DFT results

monoclinic ordered Cu2Sn0.5Si0.5S3 (space group Cm) / r2SCAN meta-GGA / mean interatomic distance between silicon and its 4 nearest neighbouring atoms 2.176 Å / mean interatomic distance between tin and its 4 nearest neighbouring atoms 2.457 Å